{"formula": "PdCu7", "sg": "Pmm2", "xc": "GGA-PBEsol", "E_form [eV per atom]": 0.0}
{"formula": "Na6ZnSb2", "sg": "C2/m", "xc": "PET-MAD-S 1.6 (machine-learned potential)", "E_form [eV per atom]": -0.4}
{"formula": "Ge2SbBiTe5", "sg": "P3m1", "xc": "GGA-PBE", "remark": "doubtful: it includes the strain energy of another functional's geometry", "E_form [eV per atom]": -0.2}
{"formula": "SnCuO2", "sg": "Cm", "xc": "LDA", "E_form [eV per atom]": -0.9}
{"formula": "HfTaSSe3", "sg": "P3m1", "xc": "GGA-PBE", "remark": "doubtful: it includes the strain energy of another functional's geometry", "E_form [eV per atom]": -1.1}
{"formula": "Mo2Re2S7Se", "sg": "P3m1", "xc": "optB88-vdW", "remark": "doubtful: it includes the strain energy of another functional's geometry", "E_form [eV per atom]": -0.7}
{"formula": "Cu2CoSnS4", "sg": "Fmm2", "xc": "SCAN", "remark": "doubtful: it includes the strain energy of another functional's geometry", "E_form [eV per atom]": -0.5}
{"formula": "InScO3", "sg": "P6_3/mmc", "xc": "SevenNet-0 (machine-learned potential)", "E_form [eV per atom]": -2.5}
{"formula": "GeTiO4", "sg": "Cmmm", "xc": "GGA-PBEsol", "E_form [eV per atom]": -2.5}
{"formula": "AuNi6Al", "sg": "P4/mmm", "xc": "revTPSS", "remark": "doubtful: it includes the strain energy of another functional's geometry", "E_form [eV per atom]": -0.2}
{"formula": "HfZrCoP", "sg": "Pm", "xc": "GGA-PBEsol", "remark": "doubtful: it includes the strain energy of another functional's geometry", "E_form [eV per atom]": -1.0}
{"formula": "Nb2CoB2", "sg": "P4/mnc", "xc": "GGA-PBE", "E_form [eV per atom]": -0.6}
{"formula": "Fe7PtPd6", "sg": "P4/mmm", "xc": "MACE-MPA-0 (machine-learned potential)", "E_form [eV per atom]": -0.1}
{"formula": "NdCo2Ga4", "sg": "Cmcm", "xc": "GGA-PBE", "E_form [eV per atom]": -0.3}
{"formula": "Ca2TiSnO6", "sg": "Pmm2", "xc": "r²SCAN", "remark": "doubtful: it includes the strain energy of another functional's geometry", "E_form [eV per atom]": -2.9}
{"formula": "HfSnO4", "sg": "R-3m", "xc": "GGA-PBE", "E_form [eV per atom]": -2.4}
{"formula": "Mo3NbS8", "sg": "P-6m2", "xc": "r²SCAN", "remark": "doubtful: it includes the strain energy of another functional's geometry", "E_form [eV per atom]": -1.0}
{"formula": "SnMgO2", "sg": "P4mm", "xc": "SevenNet-0 (machine-learned potential)", "remark": "doubtful: it includes the strain energy of another functional's geometry", "E_form [eV per atom]": -1.8}
{"formula": "TaTi2C3", "sg": "P-6m2", "xc": "GGA-PBE", "remark": "doubtful: it includes the strain energy of another functional's geometry", "E_form [eV per atom]": -0.6}
{"formula": "Sc2InN3", "sg": "I4/mmm", "xc": "GGA-PBEsol", "E_form [eV per atom]": -1.3}
{"formula": "Mg2TlZn", "sg": "F-43m", "xc": "PBEsol+D3(BJ)-ATM", "E_form [eV per atom]": 0.1}
{"formula": "SnWO5", "sg": "I4mm", "xc": "LDA", "remark": "doubtful: it includes the strain energy of another functional's geometry", "E_form [eV per atom]": -1.9}
{"formula": "Ge5Si2C3", "sg": "R3m", "xc": "GGA-PBE", "E_form [eV per atom]": 0.5}
{"formula": "RuRhAl2", "sg": "P4/mmm", "xc": "vdW-DF-cx", "E_form [eV per atom]": -0.9}